{"compound": "Al7P6Sb", "space_group": "R3m", "method": "HISS", "computed smallest direct gap [eV]": 1.769}
{"compound": "VIrSi", "space_group": "F-43m", "method": "mBEEF", "computed smallest direct gap [eV]": 1.242}
{"compound": "Ga4CO4", "space_group": "I-4", "method": "HSE06 hybrid DFT", "computed smallest direct gap [eV]": 3.534}
{"compound": "Cs3SO4H", "space_group": "P-43m", "method": "MN15-L", "computed smallest direct gap [eV]": 2.888}